DFT results

| formula | case | theory | remark | ΔE‡ from the separately adsorbed reactants [eV] |
|---|---|---|---|---|
| the reaction MoH2Cp2* + O* → MoH2(cyclo[CCHCHCHCH])(Cp)* + OH* on Mo(111) | - | rev-vdW-DF2 | this method missed its lab check | 0.75 |
| reaction Ru(CH2CHCHCH2)(PhEt)* + O* → Ru(CH2CHCHCH)(PhEt)* + OH* on Ru(0001) | PhEt: ethylbenzene | optB88-vdW//rev-vdW-DF2 | the same calculation in rev-vdW-DF2 missed its lab check | 1.70 |